Simulation summary

r2SCAN gives YbF2 (space group P42/mnm) a volume of 17 Å³ per atom. r2SCAN predicts that Ir5 W1 (space group Cmmm) has a volume of 14 Å³ per atom. r2SCAN predicts that Ti8C5 (space group R-3m) has a volume of 12 Å³ per atom. r2SCAN predicts that TaPt9Al2 (space group P4/mmm) has a volume of 15 Å³ per atom. r2SCAN gives Nb1 Pd2 (space group Immm) a volume of 16 Å³ per atom. r2SCAN predicts that Zr6PdIn (space group Pm-3) has a volume of 21 Å³ per atom. r2SCAN gives Ga2 P2 Ti5 (space group Cmce) a volume of 15 Å³ per atom. r2SCAN predicts that Cu14 Pt1 Zn1 (space group Amm2) has a volume of 12 Å³ per atom.